With TPSS, we obtain for ordered Si<sub>0.375</sub>Ge<sub>0.625</sub>O<sub>2</sub> (No. 1) (6 GPa) an atomic volume of 12 A^3/atom.
With SevenNet-0 (machine-learned potential), we obtain for Ta<sub>4</sub>V<sub>5</sub> (No. 164) a softest optical mode frequency at q = 0 (negative if unstable) of 66.94 cm^-1.
With PBEsol, we obtain for Cs<sub>4</sub>CrTe<sub>4</sub> (No. 121) a hole effective mass (harmonic mean over directions) of 2.534 m_0, a largest local magnetic moment (spin contribution) of 2.207 μB, an E<sub>MCA</sub> (positive: easy axis, negative: easy plane) of 0.007 meV atom⁻¹, a uniaxial magnetocrystalline anisotropy constant K<sub>u</sub> (positive for easy axis) of 0.025 MJ/m³ and an atomic orbital magnetic moment (most magnetic element) of -0.006 μB.
Calculations on PtRh<sub>3</sub>Cu<sub>2</sub>Al<sub>10</sub> (No. 38) with PET-MAD-S 1.6 (machine-learned potential) yield a heat of formation of -0.6 eV per atom.
Calculations on Cs<sub>2</sub>Sr<sub>2</sub>PAs (No. 99) with HSE06 yield a calculated energy band gap of 1.7 eV.
Calculations on Pd<sub>3</sub>Au<sub>3</sub>In<sub>2</sub> (No. 47) (uniaxial strain ∥ [001]: -1.5%, transverse dimensions constant) with r²SCAN yield a strain energy of 2.277 meV atom⁻¹ and a longitudinal stress in uniaxial tension (+) or compression (−) of -2.791 GPa.
With BLYP, we obtain for AgHgCdSiS4 (I-4) an atomic volume of 27 A^3/atom.
With EAM (force field), we obtain for Fe<sub>4</sub>Al<sub>3</sub> (No. 139) (remark: doubtful: it relaxed to a cell whose proportions differ from the given one's by over 8%) a polycrystalline shear modulus in the Voigt-Reuss-Hill approximation of 41.69 GPa, a Young's modulus E in the Hill approximation of 109.9 GPa, a C11 of 182.1 GPa, a C12 of 103.4 GPa, a C13 of 91.19 GPa and a C33 of 88.07 GPa.